Computed values

Calculations on the fcc Cu Σ5(001) twist GB with B solute (interstitial impurity, 3.13 impurity atoms per nm²) with r2SCAN + Landauer transport (remark: this method missed its lab check on pure metals' clean boundaries; the solute changed the boundary's structure; may not be converged) yield an added area-specific resistance vs. the undoped boundary of 0.144 fΩ m², a specific resistance (resistance × area) of 0.303 fΩ m², a mean electron reflection probability of 25.1 % and a Landauer G/A of 0.8290 ×10¹⁵ S/m².
With harmonic transition-state theory on optB88-vdW//rev-vdW-DF2, we obtain for the reaction Mo(NH3)(PF3)4* → Mo(PF3)4* + NH3* on Mo/N-terminated β-Mo2N(001) (remark: the same calculation in rev-vdW-DF2 missed its lab check on barriers; further bonds break past the saddle) a log10 of the forward rate coefficient in s⁻¹ at 200 °C of 8.5, a log10 of the forward rate coefficient in s⁻¹ at 300 °C of 9.3 and a log10 of the forward rate coefficient in s⁻¹ at 400 °C of 9.8.
Calculations on Ag on the Sn site in rutile SnO2 (P42/mnm) (μ_tot(q = -1) = 2 μB, μ_tot(q = -2) = 1 μB) with DFT-HSE06 yield a ΔQ in the one-dimensional configuration coordinate diagram (-1/-2) of 1.49 amu^½ Å and a ΔR_max between charge states -1 and -2 of 0.17 Å.
With r2SCAN+rVV10, we obtain for Mg- and Mo-codoped o-ZrO2 (Pca2₁), Mg at 6.25% and Mo at 6.25% of the cation sublattice (fully relaxed Zr28Mg2Mo2O64 supercell, one special quasi-random structure) an effective coordination number of Mg of 6.1, an average first-shell bond length of Mg of 2.140 Å, an effective coordination number of Zr of 6.6, an average first-shell bond length of Zr of 2.138 Å, an effective coordination number of Mo of 6.0 and an average first-shell bond length of Mo of 1.953 Å.
With PBEsol on HSE06 geometries, we obtain for a vacancy–Si defect pair (v_O–Si_Y) in cubic Y2O3 (Ia-3) (charge 0, spin 1/2, on the Y site with 6 O at a mean 2.28 Å, about C1 symmetry, nucleus: O with 4 Y at 2.24 to 2.31 Å, 3.48 Å from the atom with the most spin) (remark: this charge is never the stable one) an isotropic part of the ¹⁷O hyperfine tensor of -8.57 MHz, a ¹⁷O dipolar hyperfine coupling T (A∥ = a_iso + 2T) of -2.67 MHz, a ¹⁷O NQCC of -0.75 MHz and a Voronoi atomic spin population ρ of 0.034 electrons.
With RPBE on r2SCAN geometries, we obtain for zirconium impurity atoms dissolved in TiSi2 (Cmcm) (rich limits from the elemental reference phases or the onset of spontaneous vacancy formation, neglecting secondary compound phases) (remark: the same calculation in r2SCAN missed its lab check; this route is in doubt) an equilibrium activation energy for diffusion by the Ti vacancy mechanism, relative to its most stable site (Ti-rich limit) of 7.49 eV and an activation energy for Ti-vacancy-mediated diffusion at equilibrium under Si-rich conditions, referenced to the most stable site of 6.11 eV.
With LAK on r2SCAN geometries, we obtain for an O atom (bonded to 2 In and 1 Ga; 3.45 Å from the defect) at an O vacancy (charge 0; the missing O was bonded to 1 In and 2 Ga; nearest metals Ga at 1.6 Å, In at 1.7 Å, Ga at 2.2 Å, Zn at 2.9 Å and In at 3.1 Å) in amorphous In-Ga-Zn-O (In:Ga:Zn = 2:3:1) (remark: such values missed their lab check; a learned potential made the glass) a ¹⁷O C_Q of 5.42 MHz.
With rev-vdW-DF2, we obtain for HCN adsorbed on Al/Co-terminated CoAl(110) precovered with 3.3 AlCl per nm² (0.91 nm² cell) a net charge of the adsorbed species by Bader analysis of -1.36 e, a work function shift upon adsorption of -0.17 eV and a highest harmonic wavenumber of the adsorbate of 2976 cm-1.
With binary-encounter-Bethe (BEB) theory on G0W0 levels//ωB97X-D3(BJ), we obtain for gaseous Fe(C2H4)(CO)3 (name: tricarbonyl(ethylene)iron) (remark: not checked against measurements; a ground state's spin is unsure) a k_ion (Maxwellian electrons, kBT = 2 eV) of 7.2e-16 m³/s, a k_ion (Maxwellian electrons, kBT = 3 eV) of 4.2e-15 m³/s, a k_ion (Maxwellian electrons, kBT = 5 eV) of 2.4e-14 m³/s and a k_ion (Maxwellian electrons, kBT = 10 eV) of 1.2e-13 m³/s.
Calculations on a Mg–Cl defect pair (Mg_Si–Cl_C) in 4H-SiC (P63mc) (4H polytype, charge -1, on the C site with 4 Si at 1.88 to 1.90 Å and the Si site with 4 C at 1.88 to 1.89 Å, atom: Si with 3 C at 1.85 Å and 3 Si at 2.46 to 2.48 Å, 2.6 Å from the defect) with PBEsol ΔSCF on r2SCAN geometries (remark: such values missed their lab check; the frozen core may make Si's shifts 10 to 20% too large) yield a ΔEB(Si 2p) relative to the same site in the perfect lattice of -1.27 eV and a ΔEB(Si 2p) relative to the perfect-crystal Si site average of -1.29 eV.
With transition-state theory on RPBE with PBEsol's prefactor, we obtain for a stepped Nb(110) surface with a single Ti adatom at a close-packed step (remark: the same calculation in r2SCAN+rVV10 missed its lab check on barriers; functionals disagree on its spin; the slab's magnetism may be an artefact; the prefactor is assumed, and may be tenfold off) a rate constant k(25 °C) per path for descent of the step by the exchange mechanism of 1400 s⁻¹, a rate constant k(100 °C) per path for descent of the step by the exchange mechanism of 94000 s⁻¹, a rate constant k(250 °C) per path for descent of the step by the exchange mechanism of 1.1e+07 s⁻¹ and a rate constant k(400 °C) per path for descent of the step by the exchange mechanism of 1.6e+08 s⁻¹.
With rev-vdW-DF2//r2SCAN+rVV10, we obtain for HNMe2 adsorbed on a free monolayer of MoSe2 (non-dissociative adsorption, θ = 0.66 nm⁻²) (remark: not checked against measurements) an adsorption energy (negative if bound) of -0.36 eV.
With r2SCAN+rVV10, we obtain for a C atom (bonded to 2 C and F) of intact adsorbed hexafluorobutadiene on clean (10-10) surface of AlN (at a coverage of 1.08/nm²) (remark: at best metastable, as a reacted form is lower) a shortest C–C bond length of 1.33 Å, a longest C–C bond length of 1.46 Å, a C-F bond distance of 1.45 Å and a height relative to the topmost heavy atom of the surface before adsorption of 2.4 Å.
Calculations on a vacancy–Zn defect pair (v_As–Zn_Ga) in CuAu-I ordered InGaAs2 (P-4m2) (In and Ga in alternate (001) planes (the real alloy is mostly random), charge 0, atom: In with 3 As at 2.69 to 2.75 Å and 1 In at 3.03 Å, 2.1 Å from the defect) with r2SCAN ΔSCF (remark: such values missed their lab check, which had only other elements; one k-point can split like atoms by about 0.3 eV) yield an In 3d XPS chemical shift relative to the defect-free host of -0.04 eV, an initial-state contribution to the In 3d core-level shift relative to the perfect crystal of 0.07 eV and a ΔEB(In 3d) due to final-state effects (vs. the pristine host) of -0.11 eV.
With ωB97X-D3(BJ), we obtain for the oxidative addition reaction RhCl(CO) + HF → RhHClF(CO) in the gas phase an activation entropy at 298 K and 1 bar relative to the separated reactants on the singlet surface of -129.8 J/(mol K) and a ΔZPE‡ (singlet, relative to separated reactants) of -0.8 kJ mol⁻¹.
With DLPNO-CCSD(T)/CBS//B3LYP-D4 plus ωB97M-V/SMD solvation, we obtain for HF2⁻-induced splitting of SiF3-OSiH3 (SiO2 model cluster) at its Si–O bond under aqueous conditions (no additional explicit waters, 1 M etchant, associative pathway) (remark: this method missed its lab check; with so few waters the separated reactants lie too high, so the etchant seems too reactive) a ΔG(INT1, adduct) at 25 °C relative to separated reactants of -33.2 kJ mol⁻¹, a ΔG‡ of TS2 (Si–F bond making with H transfer, 25 °C) measured from the separated reactants of 37.2 kJ mol⁻¹, a second-intermediate free energy referenced to the free reactants (adduct, 25 °C) of -43.9 kJ mol⁻¹, a ΔG(TS3, Si–O cleavage) vs. separated reactants at 25 °C of -37.0 kJ mol⁻¹ and a Gibbs free energy of the product complex relative to the separated reactants at 25 °C of -55.9 kJ mol⁻¹.
With rev-vdW-DF2//r2SCAN+rVV10, we obtain for the etch step Cl2(g) → Cl (held as an anion, near the surface but with no covalent bond to it) + Cl (on its neighbour Si and a further Ge), with the surface's Si-Ge parted (the first reaction of Cl2 near the Si-Si back bond of (*Ge)(*Si)SiCl2; once the site has reacted with 1 Cl2) on Si0.5Ge0.5(100)-(2×1) with one Cl per dimer atom (periodic surface cell, 1.22 nm² in area) (remark: not checked against measurements; includes the strain of a crowded layer; one random arrangement of the alloy) an E_ads before reaction (negative = bound) of -0.19 eV and a reaction energy with the separated reactants as the zero of energy of 0.21 eV.
Calculations on a Cl atom (in Cl4Nb; bonded to Nb, and to Hf of the surface; one of 3 alike) of reacted NbCl5 (split into Cl4Nb (on Hf and O) and Cl (on Hf)) on pristine monoclinic HfO2(-111) (at a coverage of 0.76/nm²) with r2SCAN+rVV10 (remark: other products may be lower) yield a Cl-Nb bond distance of 2.55 Å, a Cl(adsorbate)-Hf(surface) bond distance of 2.84 Å and a height relative to the topmost heavy atom of the surface before adsorption of 1.5 Å.
Calculations on a Ga atom (bonded to 4 O at 1.82 to 1.86 Å) in amorphous indium gallium oxide with an atomic In:Ga ratio of 1:1 (quenched structure 7, no defects) with r2SCAN with semicore states (remark: such values missed their lab check; a learned potential made the glass) yield a ⁷¹Ga NMR quadrupolar coupling parameter C_Q of -12.9 MHz.
Calculations on the step along [1-11] on the (110) surface of WSi2 (C11b structure, unreconstructed, one layer high, from the vicinal (4 3 -1) surface with terraces 13.7 Å wide, third lowest-energy edge termination in PBEsol at midway chemical potentials, whose least coordinated atom is W with 5 neighbours, with 1 fewer Si atom per period than the crystal and its terraces would have) with DFT-PBEsol yield an E_step(unrelaxed) − E_step(relaxed) per step period of 202 meV, a broken-bond count per step-edge repeat length (terrace contribution subtracted, neighbour cut-off 3.13 Å) of 4, a step-edge repeat length of 4.52 Å and a step height h of 2.27 Å.
With transition-state theory on HSE06-D3(BJ)//r2SCAN+rVV10 with a CCSD(T) cluster correction, we obtain for the reaction N-SiH2(NEt2)* + N2H4 → N-SiH2(NHNH2)* + HNEt2 (co-reactant's ligand exchange; following N-H* + SiH2(NEt2)2 → N-SiH2(NEt2)* + HNEt2; the grafted Si is bonded to one NH of the surface) on (0001) surface of β-Si3N4 covered with NH2 (6.0 nm⁻²) and NH (6.0 nm⁻²) (simulation box cross-sectional area: 1.50 nm2) (remark: r2SCAN+rVV10 missed its lab check on barriers) a common logarithm of the rate coefficient in s⁻¹ for reaction from the adsorbed state at T = 300 °C of -1.2 and a common logarithm of the rate coefficient in s⁻¹ for reaction from the adsorbed state at T = 400 °C of 0.8.
With PBEsol ΔSCF on r2SCAN+rVV10 geometries, we obtain for a surface Si atom (bonded to 3 Si, and to O of the adsorbate; 0.3 Å below the adsorbate-free surface's top heavy atom; one of 2 alike) beside reacted MoO2Cl2 (split into ClMoO2 (on Si) and Cl (on Si)) on bare Si(100), with buckled dimers (p(2×2)) (coverage 0.85 per nm²) (remark: its lab check passed, but had no case like this; other products may be lower) a Si 2p3/2 core ionization energy (relative to the vacuum level of the surface with no adsorbate, calibrated using one experimental peak) of 105.01 eV and a Si 2p3/2 CLS relative to the substrate component of 0.67 eV.
With DFT-r2SCAN, we obtain for interstitial H in amorphous In-Si oxide (In:Si = 14:1) (charge +1, as a hydroxyl whose O is bonded to In at 2.19 Å, In at 2.21 Å, In at 2.37 Å, with the next O 1.67 Å from H) (remark: a learned potential made the glass; this method's wavenumbers just missed their lab check) a harmonic ν(O-H) of 3118 cm-1, a r(O–H) of 0.995 Å and a net Bader charge of H of 0.61 e.
Calculations on the band of the Si-O stretch of OH bonded to Si (mixed with the motion of the slab's own bonds; bend of OH bonded to Si; the higher in wavenumber of 2 such; 2 modes per cell) at the reacting site after the step O-SiH2I* + H2O → O-SiH2(OH)* + HI (earlier: SiH2I2 binds at O-H and loses I as HI) on α-cristobalite SiO2(101) surface with 4.9 single silanol groups per nm² (computational cell 1.6 nm² in area) with DFT-PBEsol (remark: not checked against measurements; the product may have lower forms; rough, from few k-points) yield an in-plane IR intensity per cell (x + y) of 100 km/mol.
With HSE06 on r2SCAN geometries, we obtain for an O atom (bonded to 2 In and 2 Zn; 3.26 Å from the defect) at an O vacancy (charge 0; the missing O was bonded to 1 In and 2 Zn; nearest metals In at 1.3 Å, Zn at 1.7 Å, Zn at 2.7 Å, Zn at 2.8 Å and Zn at 3.2 Å) in amorphous In-Ga-Zn-O (In:Ga:Zn = 5:1:6) (remark: such values missed their lab check; a learned potential made the glass; includes a lasting rearrangement of the glass) a ¹⁷O C_Q of -3.64 MHz.
Calculations on a Ga atom (bonded to 5 O; 3.25 Å from the defect) at interstitial H (charge -1; as H on metal; nearest metals Ga at 1.7 Å, In at 2.1 Å, In at 2.1 Å, In at 2.9 Å and Ga at 3.2 Å) in amorphous In-Ga-Zn-O (In:Ga:Zn = 3:2:1) with DFT-r2SCAN (remark: such values missed their lab check; a learned potential made the glass; usually not the lowest form at this charge) yield a ⁷¹Ga NMR quadrupolar coupling parameter C_Q of 18.0 MHz and an asymmetry parameter of the nuclear quadrupole interaction of 0.66.
Calculations on the reaction Ir(CH2CHCHCH2)(Cp)* → Ir(CH2CHCHCH)(Cp)* + H* on Ir(100) with harmonic transition-state theory on r2SCAN+rVV10//rev-vdW-DF2 (remark: the same calculation in rev-vdW-DF2 missed its lab check on barriers) yield a log10 of the forward rate coefficient in s⁻¹ at 200 °C of -2.6, a log10 of the forward rate coefficient in s⁻¹ at 300 °C of 0.2, a log10 of the forward rate coefficient in s⁻¹ at 400 °C of 2.1, a log10(k_rev/s⁻¹) at 300 °C, per site at unit coverages of -35.8 and a log10 of the reactive sticking coefficient at 300 °C of -0.6.
Calculations on the pre-reaction complex of the gas-phase oxidative addition RhCl3 + H2S → RhH(SH)Cl3 (total electron spin 0) with ωB97X-D3(BJ) yield a Hirshfeld group charge Q of the atoms originating from the first reactant of -0.40 e.
With ωB97X-D3(BJ), we obtain for the gas-phase protolysis NiCl2 + H2O2 → Ni(OOH)Cl + HCl an entropy change of the reaction at 298 K and 1 bar of 3.8 J/(mol K) and a ZPE contribution to the enthalpy of reaction of -10.6 kJ mol⁻¹.
With r2SCAN ΔSCF on r2SCAN+rVV10 geometries, we obtain for a Ti atom (in Cl2Ti; bonded to 2 Cl, and to 4 W of the surface) of the adsorbed product of the step TiCl3* → TiCl2* + Cl* (earlier: TiCl4 dissociates at its bond to Cl) on bare W(110) (coverage 0.88 per nm²) (remark: not checked against measurements; the product may have lower forms; less sure for a transition metal in a compound) a XPS chemical shift of Ti 2p3/2 vs. Ti bonded to 4 Cl in TiCl4(g) (adsorbate-free surface work function added) of -6.10 eV, an initial-state Ti 2p3/2 binding energy shift (vs. Ti bound to 4 Cl in gaseous TiCl4, work function of the adsorbate-free surface added) of -2.51 eV and a final-state (FS) term of the Ti 2p3/2 CLS (ref. Ti bound to 4 Cl in TiCl4 gas, adsorbate-free surface WF added) of -3.59 eV.
Calculations on La migration by the vacancy mechanism in RuTi (Pm-3m) (on Ti's site, paired with a vacancy of Ti) with DFT-r2SCAN yield a Bader charge on La at the saddle point of 0.93 e, a transition-state lanthanum magnetic moment of 0 μ_B, a saddle-point relaxation volume of 12.3 Å^3, a shortest La-Ru interatomic distance at the saddle point of 2.71 Å and a shortest La-Ti interatomic distance at the saddle point of 3.16 Å.
Calculations on an C atom in an interstitial position near the boundary between nitrided SiO2 and 4H-SiC polar faces (2.2 Å into the amorphous SiO2 from interface 2, the C face, (000-1), of 4H-SiC against nitrided SiO2, bonded to 1 O + 1 Si at charge +2, bonded to 1 O + 2 Si at charge -2) with DFT-r2SCAN (remark: one site in one model; a metastable level in HSE06; includes a wider rearrangement of the stack; not converged with the cell's size; the same calculation in HSE06 missed its lab check) yield a +2/+1 trap level above the valence band edge of 4H-SiC of 0.99 eV.